{"compound": "SrRhIn2Al2", "space_group": "Pmma", "method": "DFT (r2SCAN)", "Al 3p PDOS per atom integrated over occupied states": 2.1, "DOS-weighted average of E − EF over occupied Al 3p states [eV]": -3.44}
{"compound": "Ba2Au3Sb", "space_group": "Fmmm", "method": "DFT (r2SCAN)", "Sb 5p PDOS per atom integrated over occupied states": 4.4, "DOS-weighted average of E − EF over occupied Sb 5p states [eV]": -2.44}
{"compound": "NiAl3", "space_group": "P4_2/n", "method": "DFT (r2SCAN)", "Ni 3d PDOS per atom integrated over occupied states": 8.9, "DOS-weighted average of E − EF over occupied Ni 3d states [eV]": -2.76, "Al 3p PDOS per atom integrated over occupied states": 2.2, "DOS-weighted average of E − EF over occupied Al 3p states [eV]": -4.41}
{"compound": "TlPHSe3", "space_group": "C2/m", "method": "r2SCAN+rVV10", "Se 4p PDOS per atom integrated over occupied states": 4.4, "selenium 4p band centre (filled states only, valence band top at zero) [eV]": -2.52}
{"compound": "CaNiF4", "space_group": "C2/c", "method": "r2SCAN+U", "Ni 3d PDOS per atom integrated over occupied states": 8.1, "nickel 3d band centre (filled states only, valence band top at zero) [eV]": -1.61, "F 2p PDOS per atom integrated over occupied states": 5.8, "fluorine 2p band centre (filled states only, valence band top at zero) [eV]": -2.62}
{"compound": "CsRbKH3", "space_group": "P2_1/m", "method": "r2SCAN+rVV10", "Cs 5p PDOS per atom integrated over occupied states": 6.0, "cesium 5p band centre (filled states only, valence band top at zero) [eV]": -8.14, "Rb 4p PDOS per atom integrated over occupied states": 6.0, "rubidium 4p band centre (filled states only, valence band top at zero) [eV]": -10.47, "K 3p PDOS per atom integrated over occupied states": 6.0, "potassium 3p band centre (filled states only, valence band top at zero) [eV]": -13.22}
{"compound": "AgMnIO6", "space_group": "P312", "method": "DFT (r2SCAN)", "O 2p PDOS per atom integrated over occupied states": 4.8, "oxygen 2p band centre (filled states only, valence band top at zero) [eV]": -4.04}
{"compound": "Ba2ZnGa4Al3", "space_group": "P-4m2", "method": "DFT (r2SCAN)", "Ga 4p PDOS per atom integrated over occupied states": 2.6, "DOS-weighted average of E − EF over occupied Ga 4p states [eV]": -2.60, "Al 3p PDOS per atom integrated over occupied states": 2.3, "DOS-weighted average of E − EF over occupied Al 3p states [eV]": -3.19}
{"compound": "Tl4NpS4", "space_group": "C2/m", "method": "r2SCAN+rVV10", "S 3p PDOS per atom integrated over occupied states": 4.5, "sulfur 3p band centre (filled states only, valence band top at zero) [eV]": -2.38}
{"compound": "zircon-type GdVO4", "method": "DFT (r2SCAN)", "O 2p PDOS per atom integrated over occupied states": 4.8, "oxygen 2p band centre (filled states only, valence band top at zero) [eV]": -1.88}
{"compound": "Cs2VTe2Se", "space_group": "C2/m", "method": "r2SCAN+rVV10", "Te 5p PDOS per atom integrated over occupied states": 4.8, "tellurium 5p band centre (filled states only, valence band top at zero) [eV]": -1.49, "Se 4p PDOS per atom integrated over occupied states": 4.7, "selenium 4p band centre (filled states only, valence band top at zero) [eV]": -2.79}
{"compound": "CuSi", "space_group": "Immm", "method": "DFT (r2SCAN)", "Cu 3d PDOS per atom integrated over occupied states": 9.7, "DOS-weighted average of E − EF over occupied Cu 3d states [eV]": -4.13, "Si 3p PDOS per atom integrated over occupied states": 3.1, "DOS-weighted average of E − EF over occupied Si 3p states [eV]": -4.50}
{"compound": "CuSbS", "space_group": "Pmn2_1", "method": "DFT (r2SCAN)", "Cu 3d PDOS per atom integrated over occupied states": 9.6, "DOS-weighted average of E − EF over occupied Cu 3d states [eV]": -3.33, "Sb 5s PDOS per atom integrated over occupied states": 1.8, "DOS-weighted average of E − EF over occupied Sb 5s states [eV]": -9.27, "Sb 5p PDOS per atom integrated over occupied states": 3.1, "DOS-weighted average of E − EF over occupied Sb 5p states [eV]": -3.78}
{"compound": "CdScO(AsO4)", "space_group": "C2/c", "method": "DFT (r2SCAN)", "Cd 4d PDOS per atom integrated over occupied states": 10, "cadmium 4d band centre (filled states only, valence band top at zero) [eV]": -6.73, "Sc 3d PDOS per atom integrated over occupied states": 1.2, "scandium 3d band centre (filled states only, valence band top at zero) [eV]": -2.66, "As 4s PDOS per atom integrated over occupied states": 0.5, "arsenic 4s band centre (filled states only, valence band top at zero) [eV]": -8.85}
{"compound": "KICl4", "space_group": "I4/mcm", "method": "r2SCAN+rVV10", "K 3p PDOS per atom integrated over occupied states": 6.0, "potassium 3p band centre (filled states only, valence band top at zero) [eV]": -11.44, "I 5p PDOS per atom integrated over occupied states": 3.9, "Cl 3p PDOS per atom integrated over occupied states": 5.5, "chlorine 3p band centre (filled states only, valence band top at zero) [eV]": -1.61}
{"compound": "La2Sc4Si3O2", "space_group": "I4/mmm", "method": "DFT (r2SCAN)", "Si 3p PDOS per atom integrated over occupied states": 3.3, "DOS-weighted average of E − EF over occupied Si 3p states [eV]": -2.03, "O 2p PDOS per atom integrated over occupied states": 4.9, "DOS-weighted average of E − EF over occupied O 2p states [eV]": -5.73}
{"compound": "La6N3SeS2", "space_group": "C2/m", "method": "DFT (r2SCAN)", "Se 4p PDOS per atom integrated over occupied states": 4.4, "DOS-weighted average of E − EF over occupied Se 4p states [eV]": -3.91, "S 3p PDOS per atom integrated over occupied states": 4.6, "DOS-weighted average of E − EF over occupied S 3p states [eV]": -4.14}
{"compound": "Y2Co", "space_group": "C2/m", "method": "DFT (r2SCAN)", "Y 4d PDOS per atom integrated over occupied states": 2.1, "DOS-weighted average of E − EF over occupied Y 4d states [eV]": -1.42, "Co 3d PDOS per atom integrated over occupied states": 7.9, "DOS-weighted average of E − EF over occupied Co 3d states [eV]": -1.77}
{"compound": "Nb12PdIn3", "space_group": "Pmmm", "method": "DFT (r2SCAN)", "In 5p PDOS per atom integrated over occupied states": 2.3, "DOS-weighted average of E − EF over occupied In 5p states [eV]": -2.67}
{"compound": "LaCuW2O8", "space_group": "P-1", "method": "DFT (r2SCAN)", "W 5d PDOS per atom integrated over occupied states": 3.1, "tungsten 5d band centre (filled states only, valence band top at zero) [eV]": -6.29, "O 2p PDOS per atom integrated over occupied states": 4.8, "oxygen 2p band centre (filled states only, valence band top at zero) [eV]": -4.71}
{"compound": "C14H38N4NiO10", "space_group": "P-1", "method": "r2SCAN+rVV10", "C 2p PDOS per atom integrated over occupied states": 2.7, "carbon 2p band centre (filled states only, valence band top at zero) [eV]": -6.58, "O 2p PDOS per atom integrated over occupied states": 4.9, "oxygen 2p band centre (filled states only, valence band top at zero) [eV]": -5.37}
{"compound": "SrCaTiO4", "space_group": "I4mm", "method": "DFT (r2SCAN)", "Ti 3d PDOS per atom integrated over occupied states": 2.0, "titanium 3d band centre (filled states only, valence band top at zero) [eV]": -3.23, "O 2p PDOS per atom integrated over occupied states": 5.1, "oxygen 2p band centre (filled states only, valence band top at zero) [eV]": -1.90}
{"compound": "YScSb", "space_group": "P4/nmm", "method": "DFT (r2SCAN)", "Y 4d PDOS per atom integrated over occupied states": 2.2, "DOS-weighted average of E − EF over occupied Y 4d states [eV]": -1.90, "Sc 3d PDOS per atom integrated over occupied states": 1.9, "DOS-weighted average of E − EF over occupied Sc 3d states [eV]": -1.26, "Sb 5s PDOS per atom integrated over occupied states": 1.5, "DOS-weighted average of E − EF over occupied Sb 5s states [eV]": -9.97}
{"compound": "K2CePa2Se6", "space_group": "C2/m", "method": "r2SCAN+rVV10", "Pa 5f PDOS per atom integrated over occupied states": 1.9, "DOS-weighted average of E − EF over occupied Pa 5f states [eV]": -1.16, "Se 4p PDOS per atom integrated over occupied states": 4.6, "DOS-weighted average of E − EF over occupied Se 4p states [eV]": -3.68}